We ran r²SCAN ΔSCF on r²SCAN+rVV10 geometries on a surface Ru atom (bonded to H, O and 9 Ru; 1.1 Å below the adsorbate-free surface's top heavy atom) beside reacted GeH4 (split into GeH3 (on Ru) and H (on Ru)) on Ru(0001) with a quarter monolayer of atomic oxygen adsorbed at hcp hollows in a (2×2) arrangement (coverage 0.99 per nm²) (remark: its lab check passed, but had no case like this; other products may be lower) and found that its Ru 3d5/2 binding energy (referenced to the Fermi level, calibrated to one measured line) is 280.05 eV, its Ru 3d5/2 relative binding energy (substrate line set to zero) is 0.06 eV, its initial-state term of ΔE_B(Ru 3d5/2) relative to the substrate line is 0.14 eV and its ΔBE_final(Ru 3d5/2) vs. substrate peak is -0.08 eV.